Calculated properties

At the r²SCAN level, Pb6 S2 Se3 Te1 (space group Cm) shows a Voigt–Reuss–Hill shear modulus of 25.35 GPa, a Young's modulus E in the Hill approximation of 63.45 GPa, a highest phonon frequency at q = 0 for the cell used in the calculation of 196.7 cm⁻¹, an energy relative to the composition-weighted average of Pb$_3$STe$_2$ and Pb$_3$SSe$_2$ in their P$\bar{3}$m1 forms of 6.469 meV/atom, a ν$_{VRH}$ of 0.251 and a longitudinal sound velocity v$_l$ (polycrystalline) of 3.112 km s⁻¹.

According to HSE, F3 Ir2 O2 (001) (space group C2/c) (5.4 Å film) (remark: doubtful: it includes the strain energy of another functional's geometry) has a γ$_{surf}$ of 1.78 J m⁻².

According to HSE, a neutral silicon-site vacancy (V$_\text{Si}$) (site 1 of 3) in Ge1 Si5 Sn4 (space group I$\bar{4}$m2) (30-atom cell, from the pure elements) (remark: doubtful: it includes the strain energy of another functional's geometry) has a defect formation enthalpy ΔH$_f$ of 2.30 eV.

According to GGA-PBEsol, Ni1 V8 (100) (space group I4/mmm) (17.4 Å film) (remark: doubtful: the cells may be in different spin or electronic states, so their differences needn't come from the stated change) has a γ$_{surf}$ of 3.29 J m⁻².